A (001) slab of W2VSi6 (Immm) (t_film = 9.5 Å) was studied in DFT-PBEsol, where its N(E) within ~0.2 eV of EF equals 0.536 states/eV per atom.
Within mBJ, SnAl2PbO6 (R3) is found to have a computed band gap of 2.32 eV.
A (10-10) slab of hexagonal nickel monoselenide (P63/mmc) (t_film = 12.5 Å) was studied in DFT-PBE, where its WF equals 4.96 eV.
Within DFT-PBEsol, Si2CGe (R3m) is found to have an enthalpy of formation of 0.39 eV/atom.
Within vdW-DF-C09, Sn2CdO3 (C2/m) is found to have a computed Eg^dir of 1.604 eV.
ordered PbS0.8Se0.2 (I4/mmm) was studied in PET-MAD-S 1.6 (machine-learned potential), where its B0 equals 54 GPa.
Within RPBE, a (101) slab of copper monoxide (P42/mmc) (t_film = 5.1 Å) is found to have a WF of 5.51 eV. Experimentally, CuO (tenorite, C2/c) has a work function of 5.3 eV.
Within HSE06@PBE, a (100) slab of silver orthothiophosphate (Pmn21) (t_film = 7.5 Å) is found to have an ionization energy of 6.48 eV.
ordered WS1.25Te0.75 (Pm) was studied in PBE+D3(BJ), where its cell length a equals 5.654 angstrom, its b lattice parameter equals 3.274 angstrom and its c-axis length equals 12.90 angstrom.
Within DFT-PBE, a (11-20) slab of Sn2GeSeTe2 (P3m1) (t_film = 4.3 Å) is found to have a surface energy σ of 0.15 J m-2.
A (11-20) slab of ordered AlP0.5Sb0.5 (R3m) (t_film = 4.1 Å) was studied in PBE0@PBE, where its ionization energy equals 6.30 eV.
A (001) slab of TiSiGe (P2/c) (t_film = 12.0 Å) was studied in DFT-r2SCAN, where its WF equals 4.75 eV.
Within r²SCAN+rVV10, a (11-20) slab of rhombohedral elemental bismuth (t_film = 9.2 Å) is found to have a WF of 4.17 eV. As measured, Bi (rhombohedral, R-3m) has a work function of 4.4 eV (photoelectric).
Within optB88-vdW, VPBr (P3m1) is found to have a computed band gap of 0.00 eV.
Within LDA (VWN), a slab cut parallel to the (111) plane of strontium difluoride (~10 Å thick, outermost F replaced by H) is found to have a computed band gap of 4.12 eV.
The (010) surface of HfTiSi4 (Amm2) (3.6 Å film) was studied in DFT-r2SCAN, where its N(E) within ~0.2 eV of EF equals 0.949 states/eV per atom.